{"compound": "VWPd4", "space_group": "P4/mmm", "system": "(110) surface, 3.9 Å film", "method": "DFT (PBEsol)", "work function [eV]": 4.75}
{"compound": "Cu2Ni2Co", "space_group": "P-3m1, #164", "system": "(0001) surface, 10.2 Å film", "method": "r2SCAN+rVV10", "work function [eV]": 4.99}
{"compound": "Cu3TiHf", "space_group": "P4/nmm, #129", "system": "zirconium atom occupying a hafnium lattice site (ZrHf), 1 in 8", "method": "DFT (r2SCAN)", "lattice constant a [Å]": 3.195, "lattice constant c [Å]": 14.29, "mean distance from the doped site to its 10 nearest neighbours [Å]": 2.761, "change in volume per atom [%]": 0.198}
{"compound": "Al10CuNiMo4", "space_group": "Pmmm, #47", "system": "neutral molybdenum vacancy (VMo) (site 2 of 3), 32-atom cell, from the pure elements", "method": "SevenNet-l3i5 (machine-learned potential)", "formation energy [eV]": 1.21}
{"compound": "Cd5Zn3S6Te2", "space_group": "R3m", "system": "neutral Te vacancy (site 1 of 2), 48-atom cell, from the pure elements", "method": "DFT (PBEsol)", "formation energy [eV]": 0.56}
{"compound": "Pd3RuSc4", "space_group": "P4/mmm, #123", "method": "SevenNet-0 (machine-learned potential)", "shear modulus (Hill average) [GPa]": 15.63, "Young's modulus (Hill average) [GPa]": 45.01, "elastic constant C11 [GPa]": 142.1, "elastic constant C12 [GPa]": 111.7, "elastic constant C13 [GPa]": 117.4, "elastic constant C33 [GPa]": 140.5}
{"compound": "V5S8", "space_group": "C2/m, #12", "system": "lutetium atom occupying a vanadium lattice site (Lu_V) (site 3 of 3), 1 in 10", "method": "DFT (PBEsol)", "density of states within about 0.4 eV of the Fermi level [states/eV per atom]": 0.638, "spin polarisation near the Fermi level [%]": 22.20, "net spin moment of the cell [μB]": 2.163, "largest spin moment on one atom [μB]": 1.307}
{"compound": "ScAgSnS3", "space_group": "Cmcm", "system": "(010) surface, 6.8 Å film", "method": "MACE-MPA-0 (machine-learned potential)", "surface energy [J/m2]": 0.11}
{"compound": "NbRuO4", "space_group": "P-421m, #113", "method": "hybrid DFT (HSE06)", "density of states within about 0.4 eV of the Fermi level [states/eV per atom]": 0.260}
{"compound": "TaTiB3", "space_group": "Cmcm, #63", "system": "(001) surface, 6.1 Å film", "method": "optB88-vdW", "remark": "doubtful: it includes the strain energy of another functional's geometry", "surface energy [J/m2]": 3.91}
{"compound": "AuZr3C", "space_group": "Cmcm, #63", "method": "MACE-MPA-0 (machine-learned potential)", "bulk modulus [GPa]": 139}
{"compound": "Pt8Fe2Mn", "space_group": "C2/m, #12", "system": "(001) surface, 11.8 Å film", "method": "r2SCAN+rVV10", "density of states within about 0.2 eV of the Fermi level [states/eV per atom]": 0.677, "spin polarisation near the Fermi level [%]": -23.17, "largest spin moment on one atom [μB]": 4.105}
{"compound": "AlRbS2", "space_group": "C2, #5", "system": "zinc atom occupying an aluminum lattice site (ZnAl) (site 1 of 2), 25% Zn", "method": "DFT (PBEsol)", "computed widest gap near the Fermi level [eV]": 3.208, "computed gap between filled and empty levels [eV]": 0.000}
{"compound": "Hf3ZrPd2", "space_group": "P4mm", "method": "rev-vdW-DF2", "density of states within about 0.2 eV of the Fermi level [states/eV per atom]": 0.696}
{"compound": "MoV5", "space_group": "P-3m1, #164", "system": "niobium atom occupying a vanadium lattice site (Nb_V) (site 1 of 3), 1 in 30", "method": "DFT (r2SCAN)", "lattice constant a [Å]": 4.260, "lattice constant c [Å]": 5.253, "mean distance from the doped site to its 8 nearest neighbours [Å]": 2.650, "change in volume per atom [%]": 1.006}
{"compound": "NiFeTi4", "space_group": "P4/mmm, #123", "method": "OFR2", "density of states within about 0.2 eV of the Fermi level [states/eV per atom]": 0.887}
{"compound": "NbTa2B6", "space_group": "P-31m, #162", "system": "neutral boron vacancy (VB), 27-atom cell", "method": "DFT (r2SCAN)", "density of states within about 0.4 eV of the Fermi level [states/eV per atom]": 0.258}
{"compound": "SnPb3Se2Te2", "space_group": "R3m, #160", "system": "neutral tellurium vacancy (VTe) (next to 6 Pb), 32-atom cell", "method": "DFT (r2SCAN)", "mean outward shift of the defect site's first shell of neighbours [Å]": -0.158, "largest shift of a host atom [Å]": 0.421}
{"compound": "NdH2O2Cl", "space_group": "P21/m, #11", "method": "PBEsol+U", "largest spin moment on one atom [μB]": 2.886}
{"compound": "SmKF4", "space_group": "Pnma, #62", "method": "hybrid DFT (HSE06)", "largest spin moment on one atom [μB]": 4.879}
{"compound": "SrPdBi2O6", "space_group": "R3", "system": "Na substituting for Sr, 1 in 4", "method": "RS-DDH", "computed gap between filled and empty levels [eV]": 1.095, "net spin moment of the cell [μB]": 1, "largest spin moment on one atom [μB]": 0.160}
{"compound": "In3GaN3As", "space_group": "Pm, #6", "method": "hybrid DFT (HSE06)", "density of states within about 0.4 eV of the Fermi level [states/eV per atom]": 0.055}
{"compound": "BaSi2", "space_group": "P6/mmm", "system": "Ca substituting for Ba, 1 in 12", "method": "DFT (PBEsol)", "substitution energy [eV]": 0.45}
{"compound": "La3CSb", "space_group": "Pm-3m, #221", "system": "strontium atom occupying a lanthanum lattice site (SrLa), 1 in 24", "method": "DFT (PBEsol)", "substitution energy [eV]": 0.44}